First-principles data

With DFT (r2SCAN), we obtain for Zn substituting for Al (site 2 of 2) in Sc4Al3N7 (R-3m) (16.7% Zn) a unit-cell parameter a of 3.082 Å, a lattice parameter c of 52.23 Å, an average of the 6 shortest interatomic distances from the doping site of 2.202 Å and a per-atom volume change ΔV/V_0 of 1.435 %.
Calculations on a sheet of ZrPtP2F2 (Pm) (1 layer) with PBE+D3(BJ) (remark: doubtful) yield a unit-cell parameter a of 3.712 Å and a cell length b of 4.469 Å.